Nb2S5 (I4/mmm)
functional: SevenNet-l3i5 (machine-learned potential)
softest optical mode frequency at q = 0 (negative if unstable): -93.60 cm-1

Al2CuNi (P4/mmm), (110) plane strained biaxially by -1.5%
functional: MACE-MPA-0 (machine-learned potential)
softest optical mode frequency at q = 0 (negative if unstable): 133.9 cm-1

ZnTe (P63mc)
functional: SevenNet-l3i5 (machine-learned potential)
softest optical mode frequency at q = 0 (negative if unstable): 31.98 cm-1

Ru2RhCo (P2/m)
functional: MACE-MPA-0 (machine-learned potential)
softest optical mode frequency at q = 0 (negative if unstable): 80.06 cm-1